Simulation summary

| crystal | case | method | remark | core-level O 1s binding energy (from the vacuum level of the adsorbate-free surface, calibrated to one measured line) [eV] | core-level O 1s binding-energy shift (relative to the substrate's own line) [eV] |
|---|---|---|---|---|---|
| fluorinated m-HfO₂(001) with 7.6 bridging F/nm² | O atom (bonded to H and C, and to Hf of the surface; donating an H bond to O) of intact adsorbed iPrOH, adsorbate coverage of 0.95 per nm² | HSE06 ΔSCF on r²SCAN+rVV10 geometries | its lab check passed, but had no case like this; one of several forms of this termination; the surface is metastable, as it has a lower form | 538.91 | 2.43 |